We ran AM05 on SrRhP in P-6m2 (remark: doubtful) and found that its mean Fermi speed is 3.642 10⁵ m/s.
When CaSn2Sb in P4/mmm ((001) plane strained biaxially by -3%) is calculated with HSE06 (remark: doubtful), the mean Fermi speed is 8.289 10⁵ m/s and the energy relative to the unstrained structure is 12.91 meV/atom.
We ran r²SCAN on omega-titanium (uniaxial [1-100] strain of -1.2%) and found that its mean Fermi speed is 2.282 10⁵ m/s, its energy relative to the unstrained structure is 1.419 meV/atom and its uniaxial stress (tension positive) is -2.144 GPa.
We ran WC on MgAu2Sn in P4/mmm (remark: doubtful) and found that its mean Fermi speed is 11.40 10⁵ m/s.
When zirconium monosulfide in P4/nmm ((110) plane strained biaxially by -1.6%) is calculated with PBEsol (remark: doubtful), the mean Fermi speed is 5.279 10⁵ m/s.
We ran TM on CsCl-type MnPd ((001) plane strained biaxially by +2.4%) (remark: not the ground state; doubtful) and found that its mean Fermi speed is 6.147 10⁵ m/s and its energy relative to the unstrained structure is 0.972 meV/atom.
We ran LDA on PtGa in P63/mmc (remark: doubtful) and found that its mean Fermi speed is 10.40 10⁵ m/s.
When RbErTe2 in R-3m (on the lattice of KErTe2) is calculated with PBEsol, the mean Fermi speed is 0.531 10⁵ m/s, the DOS spin polarization near E_F is -87.26 % and the largest atomic spin magnetic moment is 2.665 Bohr magnetons.
When IrCu3 in Pmm2 is calculated with revTPSS (remark: doubtful), the mean Fermi speed is 3.803 10⁵ m/s.
When L12 Pt3Pd (using the Pt3Ag cell parameters) is calculated with r2SCAN+SOC (remark: doubtful), the mean Fermi speed is 2.808 10⁵ m/s.
We ran SCAN on InSn in P4/mmm (remark: doubtful) and found that its mean Fermi speed is 10.54 10⁵ m/s.
We ran HSE12s on Ni2CuGa in P4/mmm (remark: doubtful) and found that its mean Fermi speed is 5.896 10⁵ m/s.
When LaRu in Pm-3m is calculated with HSE06 (remark: doubtful), the mean Fermi speed is 8.509 10⁵ m/s.
We ran LDA on GeSb in Fm-3m (remark: doubtful) and found that its mean Fermi speed is 14.60 10⁵ m/s.
When In3Ge in I4/mmm is calculated with optB88-vdW, the mean Fermi speed is 9.937 10⁵ m/s.
We ran PBEsol on ScRhAu2 in P4/mmm (remark: doubtful) and found that its mean Fermi speed is 4.380 10⁵ m/s.
When SrMg2La in P4/mmm is calculated with BLYP (remark: doubtful), the mean Fermi speed is 2.869 10⁵ m/s.
When Pd2InAl in P4/mmm is calculated with PBEsol (remark: doubtful), the mean Fermi speed is 8.044 10⁵ m/s.
When TaPd2 in Immm ((001) plane strained biaxially by +3.6%, remaining dimensions unchanged) is calculated with LDA, the mean Fermi speed is 5.021 10⁵ m/s, the energy relative to the unstrained structure is 61.58 meV/atom and the mean in-plane stress (negative in compression) is 16.90 GPa.
We ran OFR2 on Ni2CuIn in P4/mmm (remark: doubtful) and found that its mean Fermi speed is 3.903 10⁵ m/s.
When ScNb2Mg in P4/mmm is calculated with optB86b-vdW, the mean Fermi speed is 2.672 10⁵ m/s.
We ran rVV10 on MgSn in Pm-3m (remark: doubtful) and found that its mean Fermi speed is 12.88 10⁵ m/s.
We ran r2SCAN+SOC on CrB-type zirconium monosilicide (uniaxial [010] strain of -1.2%) (remark: doubtful) and found that its mean Fermi speed is 4.737 10⁵ m/s.
When Er2PdAg in P4/mmm is calculated with PBEsol (remark: doubtful), the mean Fermi speed is 0.994 10⁵ m/s.